r2SCAN+U run on Ti2OF5 (Imm2) finished: net magnetic moment μ = 0.12 μ_B/atom
DFT-r2SCAN run on Li4CaYb2As2P2 (Immm, orthorhombic) finished: net magnetic moment μ = 0.00 μ_B/atom
r2SCAN+rVV10 run on Na3NpSn2Se6 (C2/m, monoclinic) finished: net magnetic moment μ = 0.00 μ_B/atom
DFT-r2SCAN run on Ca2AgOsO6 (R3, rhombohedral) finished: net magnetic moment μ = 0.10 μ_B/atom
DFT-r2SCAN run on Mg4MnNb3N8 (R-3m, rhombohedral) finished: net magnetic moment μ = 0.26 μ_B/atom
DFT-r2SCAN run on NbNiRhIn (F-43m, cubic) finished: net magnetic moment μ = 0.24 μ_B/atom
DFT-r2SCAN run on Ba6Ru3O14 (P3, trigonal) finished: net magnetic moment μ = 0.00 μ_B/atom
DFT-r2SCAN run on Ni5RhPt6 (Immm) finished: net magnetic moment μ = 0.64 μ_B/atom